DFT results

PBE0-D3(BJ)//ωB97X-D3(BJ) run on gas-phase dissociative ionization e⁻ + Pt(MeCp)Me2 → PtMe2 + MeCp⁺ + 2 e⁻ (remark: not checked against measurements; a ground state's spin is unsure) finished: thermochemical threshold energy at 0 K = 10.19 eV
ωB97M-V//ωB97X-D3(BJ) run on gas-phase dissociative electron attachment e⁻ + MgCpH → MgCp + H⁻ (remark: not checked against measurements) finished: thermochemical threshold energy at 0 K = 2.39 eV
PBE0-D3(BJ)//ωB97X-D3(BJ) run on gas-phase dissociative ionization e⁻ + HfCpCl3 → HfCpCl2 + Cl⁺ + 2 e⁻ (remark: not checked against measurements) finished: thermochemical threshold energy at 0 K = 17.97 eV
B2GP-PLYP-D3(BJ)//ωB97X-D3(BJ) run on the gas-phase dissociative ionization e⁻ + MoO2Br2 → MoOBr2⁺ + O + 2 e⁻ (remark: not checked against measurements) finished: thermochemical threshold energy at 0 K = 15.13 eV
ωB97M-V//ωB97X-D3(BJ) run on gas-phase reaction e + CFBrI → CBrI + F⁺ + 2e (remark: not checked against measurements) finished: thermochemical threshold energy at 0 K = 21.76 eV
ωB97M-V//ωB97X-D3(BJ) run on the gas-phase dissociative electron attachment e⁻ + Hf(NMe2)2(OH) → Hf(NMe2)2⁻ + OH (remark: not checked against measurements) finished: thermochemical threshold energy at 0 K = 5.45 eV
PBE0-D3(BJ)//ωB97X-D3(BJ) run on dissociation of gas-phase HOCH2CH2OH on electron capture into neutral H and a loose fragment complex of overall formula HOCHCH2OH⁻, parent molecule: ethylene glycol (remark: not checked against measurements) finished: thermochemical threshold energy at 0 K = 1.31 eV
PBE0-D3(BJ)//ωB97X-D3(BJ) run on non-resonant production of the Mo⁺/S⁻ ion pair by electron impact on gaseous MoS (remark: not checked against measurements) finished: thermochemical threshold energy at 0 K = 8.80 eV
B2GP-PLYP-D3(BJ)//ωB97X-D3(BJ) run on gas-phase dissociative ionization e⁻ + In(O)Me → InO⁺ (as loosely held pieces) + CH3 + 2 e⁻ (remark: not checked against measurements) finished: thermochemical threshold energy at 0 K = 11.14 eV
r2SCAN-D4//ωB97X-D3(BJ) run on gas-phase dissociative electron attachment e⁻ + GaMe(vinyl) → Ga(vinyl) + CH3⁻ (remark: not checked against measurements) finished: thermochemical threshold energy at 0 K = 1.53 eV
PBE0-D3(BJ)//ωB97X-D3(BJ) run on gas-phase ion-pair formation e⁻ + GeMe3 → GeMe2⁺ + CH3⁻ + e⁻ (remark: not checked against measurements) finished: thermochemical threshold energy at 0 K = 9.93 eV
r2SCAN-D4//ωB97X-D3(BJ) run on e + HfCl3(OCH2CF3) → OCH2CF3 + HfCl3+ + 2e (dissociative ionization, gas phase) (remark: not checked against measurements) finished: thermochemical threshold energy at 0 K = 12.98 eV
PBE0-D3(BJ)//ωB97X-D3(BJ) run on gas-phase dissociative ionization e⁻ + Li(Me-amd) → Li⁺ + Me-amd + 2 e⁻, Me-amd: N,N'-dimethylacetamidinato (remark: not checked against measurements) finished: thermochemical threshold energy at 0 K = 9.13 eV
PBE0-D3(BJ)//ωB97X-D3(BJ) run on gas-phase dissociative electron attachment e⁻ + TiCpCl → TiCl⁻ + Cp (remark: not checked against measurements) finished: thermochemical threshold energy at 0 K = 3.55 eV
B2GP-PLYP-D3(BJ)//ωB97X-D3(BJ) run on gas-phase dissociative ionization e⁻ + SnH3(NMe2) → SnH2(NMe2)⁺ + H + 2 e⁻ (remark: not checked against measurements) finished: thermochemical threshold energy at 0 K = 9.45 eV
PBE0-D3(BJ)//ωB97X-D3(BJ) run on dissociative electron attachment to gas-phase C2H5F yielding H⁻ and CH2FCH2, parent molecule: fluoroethane (remark: not checked against measurements) finished: thermochemical threshold energy at 0 K = 3.62 eV
B2GP-PLYP-D3(BJ)//ωB97X-D3(BJ) run on gas-phase dissociative ionization e⁻ + CuCp(PF3) → CuCp + PF3⁺ + 2 e⁻ (remark: not checked against measurements) finished: thermochemical threshold energy at 0 K = 13.34 eV
ωB97M-V//ωB97X-D3(BJ) run on gas-phase reaction e + WHCl3 → WCl3 + H⁺ + 2e (remark: not checked against measurements) finished: thermochemical threshold energy at 0 K = 16.27 eV
PBE0-D3(BJ)//ωB97X-D3(BJ) run on the gas-phase ion-pair formation e⁻ + CFClBrI → CFClBr⁺ + I⁻ + e⁻ (remark: not checked against measurements) finished: thermochemical threshold energy at 0 K = 6.93 eV
r2SCAN-D4//ωB97X-D3(BJ) run on gas-phase ion-pair formation e⁻ + Si(allyl)(OMe)3 → Si(OMe)3⁺ + allyl⁻ + e⁻ (remark: not checked against measurements) finished: thermochemical threshold energy at 0 K = 8.91 eV
r2SCAN-D4//ωB97X-D3(BJ) run on gas-phase ion-pair formation e⁻ + WO(OMe)2 → W(OMe)2⁺ + O⁻ + e⁻ (remark: not checked against measurements) finished: thermochemical threshold energy at 0 K = 12.44 eV
B2GP-PLYP-D3(BJ)//ωB97X-D3(BJ) run on gas-phase reaction e + GeBr2I → GeBrI + Br⁺ + 2e (remark: not checked against measurements) finished: thermochemical threshold energy at 0 K = 13.27 eV
ωB97M-V//ωB97X-D3(BJ) run on gas-phase dissociative ionization e⁻ + AlCl2(NHMe) → AlCl(NHMe)⁺ + Cl + 2 e⁻ (remark: not checked against measurements) finished: thermochemical threshold energy at 0 K = 12.25 eV
ωB97M-V//ωB97X-D3(BJ) run on gas-phase dissociative ionization e⁻ + Ru(allyl)(CO)2 → Ru(allyl)(CO)⁺ + CO + 2 e⁻ (remark: not checked against measurements) finished: thermochemical threshold energy at 0 K = 8.87 eV
PBE0-D3(BJ)//ωB97X-D3(BJ) run on process e⁻ + Co(CO)2(NO)(PH3) → Co(CO)2(PH3)⁻ + NO (DEA, gas phase) (remark: not checked against measurements; the double hybrid and the other functionals disagree) finished: thermochemical threshold energy at 0 K = 1.02 eV
PBE0-D3(BJ)//ωB97X-D3(BJ) run on gas-phase dissociative electron attachment e⁻ + Ta(NtBu) → Ta + NtBu⁻ (remark: not checked against measurements; an atom's spin-orbit lowering may be too small) finished: thermochemical threshold energy at 0 K = 5.48 eV
PBE0-D3(BJ)//ωB97X-D3(BJ) run on dissociative electron attachment to gas-phase CHBrI yielding H⁻ and CBrI (remark: not checked against measurements) finished: thermochemical threshold energy at 0 K = 3.31 eV
PBE0-D3(BJ)//ωB97X-D3(BJ) run on gas-phase EI fragmentation WO2H + e⁻ → [W(O)H]⁺ + O + 2e⁻ (remark: not checked against measurements) finished: thermochemical threshold energy at 0 K = 15.10 eV
CCSD(T)//ωB97X-D3(BJ) run on the gas-phase dissociative ionization e⁻ + AlF3(CO) → AlF2(CO)⁺ + F + 2 e⁻ (remark: not checked against measurements) finished: thermochemical threshold energy at 0 K = 14.28 eV
CCSD(T)//ωB97X-D3(BJ) run on dissociative electron attachment to gas-phase SiHClI yielding H⁻ and SiClI (remark: not checked against measurements) finished: thermochemical threshold energy at 0 K = 1.33 eV
ωB97M-V//ωB97X-D3(BJ) run on gas-phase reaction e + WO2(NH2) → WO(NH2) + O⁺ + 2e (remark: not checked against measurements) finished: thermochemical threshold energy at 0 K = 21.18 eV
r2SCAN-D4//ωB97X-D3(BJ) run on the gas-phase dissociative ionization e⁻ + FeOBr → FeO + Br⁺ + 2 e⁻ (remark: not checked against measurements) finished: thermochemical threshold energy at 0 K = 15.29 eV